Calculations on the band of the O-H stretch of OH bonded to Hf (the lower in wavenumber of 2 such; one mode per cell) at the reacting site after the step O-HfCl2(OH)* + H2O → O-HfCl(OH)2* + HCl (earlier: HfCl4 binds at O-H and loses Cl as HCl, then H2O replaces the grafted group's Cl with OH, releasing HCl) on α-cristobalite SiO2(101) slab bearing 4.9 single silanols (≡Si-OH) per square nanometer of surface (1.6 nm² cell) with PBEsol (remark: such values missed their lab check in r2SCAN+rVV10; the product may have lower forms) yield a harmonic wavenumber of 3711 cm-1.
With r²SCAN+rVV10, we obtain for the band of the torsion of OH bonded to Ga (one mode per cell) at the reacting site after the step O-HfCl3* + H2O → O-HfCl2(OH)* + HCl (earlier: HfCl4 binds at O-H and loses Cl as HCl) on amorphous InGaZnO4 surface model (OH coverage = 6.9 nm⁻²) (1.2 nm² cell) (remark: such values missed their lab check in r2SCAN+rVV10; one small patch, and a learned potential made the glass; other bonds also changed, which the equation doesn't show; the product may have lower forms) a harmonic wavenumber of 475 cm-1 and a harmonic wavenumber with D in place of H of 347 cm-1.
With rev-vdW-DF2, we obtain for the band of the Si-H stretch of SiH bonded to Ge and two Si (one mode per cell) at the reacting site after the step SiH3CH3(g) → SiH2CH3* + H* (at two bonded surface atoms (bare Ge and bare Ge)) on H-terminated Si(110) (apart from the reaction site) (1.3 nm² cell) (remark: the product may have lower forms) a harmonic wavenumber of 2069 cm-1.
With r²SCAN+rVV10, we obtain for the band of the umbrella of CH3 bonded to N (4 modes per cell) at the reacting site before the step N-Hf(NH2)(NMe2)2* + NH3 → N-Hf(NH2)2(NMe2)* + HNMe2 (earlier: Hf(NMe2)4 binds at N-H and loses NMe2 as HNMe2, then NH3 replaces the grafted group's NMe2 with NH2, releasing HNMe2) on β-Si3N4(0001) with 6.0 NH2 and 6.0 NH per nm² (1.5 nm² cell) (remark: such values missed their lab check in r2SCAN+rVV10) a harmonic wavenumber (intensity-weighted mean) of 1438 cm-1 and a harmonic wavenumber with D in place of H of 1094 cm-1.
With HSE06 at r²SCAN's lattice, we obtain for Al(Ge)–Si(Ge) in α-quartz germanium oxide in No. 152 (charge -1, C1 symmetry, local vibrational mode: the 2nd highest of 11, mostly of atoms other than the defect's Si and Al) (remark: its lab check passed, but had no case like this; may lie within the host's longitudinal optical band) a harmonic wavenumber of 1030 cm-1.
Calculations on the band of the antisymmetric C-H stretch of CH3 bonded to Si (6 modes per cell) at the reacting site before the step O-SiMe3* + AlMe3 → O-AlMe2* + SiMe4 (earlier: SiMe3(NMe2) binds at O-H and loses NMe2 as HNMe2) on hydroxylated α-Al2O3(0001), with 15.3 bridging OH per nm² (1.4 nm² cell) with r²SCAN+rVV10 (remark: such values missed their lab check in r2SCAN+rVV10) yield a harmonic wavenumber (intensity-weighted mean) of 3082 cm-1, an anharmonic wavenumber (Morse estimate) of 2953 cm-1 and a harmonic wavenumber with D in place of H of 2279 cm-1.
Calculations on the band of the rock of CH3 bonded to Mo and Si (mixed with the rock of CH3 bonded to Si; the highest in wavenumber of 3 such; one mode per cell) at the reacting site after the step SiHMe3 → SiMe3* + H* on adsorbate-free Mo(110) (1.1 nm² cell) with rev-vdW-DF2 (remark: such values missed their lab check in r2SCAN+rVV10; the product may have lower forms) yield a harmonic wavenumber of 826 cm-1.
With r2SCAN, we obtain for C on O's site next to N on O's site in HfO2 in Pca21 (charge -1, at a 4-fold site of O, C1 symmetry, local vibrational mode: the only one, mainly a stretch of Hf-C) (remark: its lab check passed, but had no case like this; may lie within the host's longitudinal optical band) a harmonic wavenumber of 800 cm-1, a harmonic wavenumber (¹⁵N in place of ¹⁴N at the defect's N) of 796 cm-1 and a harmonic wavenumber (¹⁸O in place of ¹⁶O at a nearby O) of 797 cm-1.
Calculations on the band of the N-H stretch of weakly hydrogen-bonded NH bonded to three Al (the lower in wavenumber of 2 such; one mode per cell) at the reacting site after the step O-H* + MoO2Cl2 → O-MoO2Cl* + HCl on AlN(10-10) surface with each top-layer Al capped by one OH and each top-layer N by one H (0.9 nm² cell) with r²SCAN+rVV10 (remark: the product may have lower forms) yield a harmonic wavenumber of 3339 cm-1 and a harmonic wavenumber with D in place of H of 2437 cm-1.
Calculations on the band of the antisymmetric Si-C stretch of CH3 bonded to Si (mixed with the rock of CH3 bonded to Si; 2 modes per cell) at the reacting site after the step O-H* + SiMe3(NMe2) → O-SiMe3* + HNMe2 on hydroxyl-covered (0001) facet of hexagonal-phase La2O3 (10.0 OH/nm²) (1.2 nm² cell) with rev-vdW-DF2 (remark: such values missed their lab check in r2SCAN+rVV10; one of several forms of this termination; the product may have lower forms) yield a harmonic wavenumber (intensity-weighted mean) of 652 cm-1.
With HSE06 at r²SCAN's lattice, we obtain for Si(Y)–Si(Y) in cubic yttrium(III) oxide in No. 206 (charge +2, C1 symmetry, local vibrational mode: the 3rd highest of 8) (remark: its lab check passed, but had no case like this) a harmonic wavenumber of 796 cm-1.
With PBEsol at r²SCAN's lattice, we obtain for Ga(Si)–O(i) in 4H-carborundum (4H polytype, charge 0, Cs symmetry, local vibrational mode: the highest of 2, mainly a stretch of C-O) a harmonic wavenumber of 1271 cm-1.
Calculations on the band of the skeletal bend at C bonded to two C and three Ru (mixed with the Ru-C stretch of CH bonded to two C and Ru; bend of CH bonded to two C and Ru; one mode per cell) at the reacting site after the step C5H5* → C5H4* + H* (earlier: Cp is adsorbed alone) on bare Ru(0001) (1.0 nm² cell) with rev-vdW-DF2 (remark: such values missed their lab check in r2SCAN+rVV10; the product may have lower forms) yield a harmonic wavenumber of 629 cm-1.
Calculations on B(Ga)–Li(i) in wurtzite gallium mononitride (charge +1, Cs symmetry, local vibrational mode: the 9th highest of 9, in a phonon gap) with r2SCAN (remark: its lab check passed, but had no case like this) yield a harmonic wavenumber of 376 cm-1, a harmonic wavenumber (⁶Li in place of ⁷Li at the defect's Li) of 379 cm-1 and a harmonic wavenumber (¹⁰B in place of ¹¹B at the defect's B) of 379 cm-1.